Calculations on a Zn atom (neighbours O at 1.90, 2.01, 2.02 and 2.11 Å; nearest metal Zn at 2.79 Å) in a-InZnO (In:Zn = 1:5) (defect-free, quenched sample 1) with r2SCAN (remark: not checked against measurements; a learned potential made the glass) yield an initial-state chemical shift of the Zn 1s binding energy from its mean in the defect-free film of 0.19 eV.

Calculations on [MoO2(C6H6O7)(OH)]− in water (distorted octahedral, singlet, ligand bound by 1 alcohol O and 2 carboxyl O, protonated at carboxyl O ×2; ligand, in any protonation state: citrate) with ωB97M-V/SMD//B3LYP-D4 with no outer waters yield an intrinsic atomic orbital partial charge on molybdenum of 1.86 e, an intrinsic atomic orbital charge on the citrate ligand of -1.14 e, an IAO charge q(O_oxo), mean per ligand of -0.65 e, an OH ligand charge (IAO) of -0.41 e and an IAO charge on the most positive H of 0.436 e.

Calculations on the gas-phase insertion Al(CH3CH(CH3)O)(CH3)2 + SiH2 → Al(CH3CH(CH3)O)(SiH2CH3)(CH3) with ωB97X-D3(BJ) yield a 298 K reaction entropy at 1 bar of -168.8 J/(mol K) and a ΣZPE(products) − ΣZPE(reactants) of 18.8 kJ mol⁻¹.

Calculations on an O atom (bonded to 2 In, 1 Ga and 1 Zn; 3.72 Å from the defect) at an O vacancy (charge +2; the missing O was bonded to 1 In and 3 Zn; nearest metals Zn at 2.2 Å, In at 2.2 Å, Zn at 2.4 Å, Zn at 2.5 Å and Zn at 3.3 Å) in InGaZnO4 in the amorphous state with HSE06 on r2SCAN geometries (remark: such values missed their lab check; a learned potential made the glass) yield a nuclear quadrupole coupling constant C_Q of ¹⁷O of 3.21 MHz.